Calculated properties

* HfSn$_{3}$Te$_{2}$S$_{6}$, sheet: r²SCAN (remark: doubtful) energy of mixing from HfSn3S8 and HfSn3Te8 as such sheets 17.73 meV/atom
* HfSn$_{3}$Te$_{6}$S$_{2}$, sheet: PET-MAD-S 1.6 (machine-learned potential) energy of mixing from HfSn3S8 and HfSn3Te8 as such sheets 3.077 meV/atom